We ran MACE-MPA-0 (machine-learned potential) on B19 MoIr (-1% uniaxial deformation along [001]) (remark: without LO-TO splitting) and found that its top zone-centre optical mode is 196 cm-1.
We ran DFT (PBEsol) on Mg₂Cd₃S₅ (space group #160) and found that its static k value is 8.3.
We ran DFT (r2SCAN) on MgP₂ (space group #33) (remark: doubtful: two programs disagree under PBEsol) and found that its length of lattice vector a is 9.848 angstrom.
When MgCdZn₂O₄ (space group #119) (under biaxial strain of +2% in the (001) plane) is calculated with DFT (r2SCAN), the length of lattice vector a is 4.526 angstrom, the lattice parameter c is 8.514 angstrom, the density ρ is 6.313 g/cm^3, the average nearest-neighbour interatomic distance is 2.090 angstrom, the minimum first-shell distance around Cd is 2.263 angstrom and the maximum first-shell bond length around cadmium is 2.271 angstrom.
When Bi2GaO4F (space group C2/m) is calculated with r2SCAN+D3(BJ), the mean atomic volume is 12.9 A^3/atom.
When RbLiSnCl₆ (space group #149) (under 2 GPa pressure) is calculated with mTASK, the calculated direct band gap is 4.741 eV.
We ran DFT (r2SCAN) on Ti₄CuInN₂ (space group #187) and found that its phonon-limited basal-plane resistivity at 300 K is 49.59 micro-ohm cm, its ρ_ph(300 K) along c is 117.7 micro-ohm cm, its electron-phonon coupling constant λ is 0.595 and its electron MFP at 300 K is 3.552 nm.
We ran PET-MAD-S 1.6 (machine-learned potential) on InAlN2 (space group P3m1) (+0.5% uniaxial strain along [0001]) and found that its lattice thermal conductivity at 300 K, averaged over x, y and z is 98.25 W/mK, its 300 K lattice thermal conductivity (LTC) transverse to the c axis is 106.8 W/mK, its c-axis lattice thermal conductivity at 300 K is 81.08 W/mK and its lattice thermal conductivity (κ_xx + κ_yy + κ_zz)/3 at 300 K with one isotope per element is 99.32 W/mK.